First-principles data

| formula | symmetry | system | theory | result |
|---|---|---|---|---|
| C5 Ti4 | #87 | - | r²SCAN+SOC | density of states within about 0.2 eV of the Fermi energy 0.351 states/eV per atom |
| Al1 Ga1 In3 Sb5 | #160 | - | DFT (LDA) | density of states within about 0.2 eV of the Fermi energy 0.039 states/eV per atom |
| NiCu2 | I4/mmm | - | DFT-PBEsol | density of states within about 0.2 eV of the Fermi energy 0.663 states/eV per atom; Fermi velocity averaged over the Fermi surface 4.471 10⁵ m/s |
| Al1 Hf2 Si2 | #71 | under biaxial strain of -0.8% in the (010) plane | DFT-PBEsol | density of states within about 0.2 eV of the Fermi energy 0.394 states/eV per atom; energy relative to the unstrained structure 1.806 meV atom⁻¹; mean in-plane stress σ∥ (positive = tensile) -2.153 GPa |